With PBEsol, we obtain for the (11-20) face of InAl2N2As (P3m1, No. 156) (8.7 Å thin film) a DOS within ~0.2 eV of EF of 0.066 states/eV per atom. With PBE, we obtain for magnesium on the aluminum site in GaAlPSb (R3m, No. 160) (1 in every 7 substituted) a lattice constant a of 4.117 Å, a unit cell dimension c of 20.63 Å, a mean distance between the dopant and its 4 nearest neighbours of 2.643 Å and a per-atom volume change ΔV/V0 of 0.554 %. With LDA, we obtain for a neutral H interstitial in Al5BP6 (Cm) (36-atom cell, from the pure elements) (remark: doubtful: it includes the strain energy of another functional's geometry) an E_form of 0.0 eV. Calculations on a two-dimensional (2D) nanosheet of BiSbSeTe2 (C2/m, No. 12) (1L nanosheet) with PBE+D4 yield a formation energy of -0.2 eV per atom. With WC, we obtain for the (001) surface of Ti3CN2 (Immm) (18.0 Å film) (remark: doubtful: it includes the strain energy of another functional's geometry) an E_surf of 3.0 J/m². With PBEsol, we obtain for the (100) face of Ga3PSb2 (Imm2, No. 44) (8.3 Å thin film) an IP of 4.8 eV. With HSE06, we obtain for germanium on the arsenic site in a sheet of BAs (1 in every 16 substituted) (remark: doubtful: the run may have ended in a false, metastable or unconverged electronic or spin state) an E_vac − EF of 5.0 eV. With PBEsol, we obtain for aluminum on the silicon site in willemite-II Si3N4 (1 in every 12 substituted) a lattice constant a of 6.489 Å, a mean distance between the dopant and its 4 nearest neighbours of 1.859 Å and a per-atom volume change ΔV/V0 of 1.511 %. Calculations on a neutral N vacancy (next to 3 Ta and 3 W) in TaW2N3 (P-6m2) (24-atom cell, from the pure elements) with r2SCAN yield an E_form of 1.6 eV. Calculations on the (110) surface of Li2ZnGe (F-43m) (4.3 Å film) with LDA yield an E_vac − EF of 3.2 eV. Calculations on a two-dimensional (2D) nanosheet of ZrSSe (P3m1, No. 156) (1L nanosheet) with HSE06@PBE yield a calculated band gap Eg of 1.7 eV. Experiment gives ZrSSe (P-3m1) a band gap of 1.46 eV (single crystal, n-type, approximate). Calculations on a sheet of Sb4SSeTe4 (Pm) (1 layer) with PBE+D3(BJ) yield a calculated minimum direct energy gap of 0.886 eV.